First-principles data

According to r2SCAN, matlockite-type BaFI (space group P4/nmm, No. 129) (remark: without LO-TO splitting) has a highest zone-center phonon frequency of 248 cm⁻¹.